Simulation summary

r²SCAN predicts that NbPd6Cu (space group Amm2) (+3% biaxial strain in the (010) plane) has a cell length a of 7.973 angstrom, a b-axis length of 5.401 angstrom, a cell length c of 17.06 angstrom, a theoretical density of 10.78 g/cm³, a mean nearest-neighbour (NN) spacing of 2.700 angstrom and a shortest bond length from Pd to its first coordination sphere of 2.695 angstrom.

r²SCAN gives orthorhombic Hg2MgTe3 (space group Cmc21) (remark: doubtful) a theoretical bandgap of 0.7 eV.

PBEsol predicts that Yb2AgAuIn4 (space group Amm2) (-3% uniaxial strain along [010]) has an elastic strain energy of 3.642 meV/atom and a longitudinal stress in uniaxial tension (+) or compression (−) of -1.550 GPa.

HSE06 predicts that SrNb2O6 (space group P-31m) has a formation energy per atom of -3.0 eV/atom.

PBEsol gives tetragonal ZnTi8C4 (space group I4/m) (remark: doubtful: the average over energy may be far from the value at the Fermi level itself, and can even change the other way) a N(E) within ~0.4 eV of E_F of 0.696 states/eV per atom.

MACE-MPA-0 (machine-learned potential) predicts that hexagonal TiMoV2N4 (space group P-6m2) has an elastic stiffness constant C44 of 149.1 GPa, a Voigt-Reuss-Hill Poisson ratio ν_VRH of 0.300, a longitudinal sound velocity v_l (polycrystalline) of 9.353 km/s, a transverse acoustic velocity v_T in polycrystalline form of 5.001 km/s and a Debye temperature Θ_D from the average sound velocity of 786.8 K.

r²SCAN gives tetragonal Pd4Rh5 (space group I4/mmm) a N(E) within ~0.2 eV of E_F of 1.940 states/eV per atom.

AM05 predicts that tetragonal CuAgPb2S2F2 (space group P-4m2) has a formation energy per atom of -1.1 eV/atom.

PBEsol gives CdInSbS (space group R3m) a cell length a of 4.411 angstrom, a cell length c of 21.24 angstrom, a theoretical density of 5.305 g/cm³ and a mean nearest-neighbour (NN) spacing of 2.613 angstrom.

LDA gives AgGaSeSO8 (space group C2/m) (C2/m order with 100% unlike pairs) (remark: doubtful) a hole conductivity effective mass (directional harmonic mean) of 4.678 m_e.

MACE-MPA-0 (machine-learned potential) gives tetragonal Fe2WTa3 (space group P4/mmm) a bulk modulus of 237 GPa.

PET-OMat-S (machine-learned potential) predicts that tetragonal SnPdMgLi (space group P4/nmm) has an E − E(F-43m ordering) of 55.96 meV/atom.